Computed values

When a surface Mo atom (bonded to 10 Mo, and to C and O of the adsorbate; 0.1 Å above the adsorbate-free surface's top heavy atom) beside intact adsorbed acetone on clean Mo(110) (adsorbate coverage of 0.89 per nm²) is calculated with r²SCAN on r²SCAN+rVV10 geometries, the Bader charge of Mo (ground state) is 0.33 e and the Bader charge of Mo (with the core hole, counting its charge) is -0.13 e.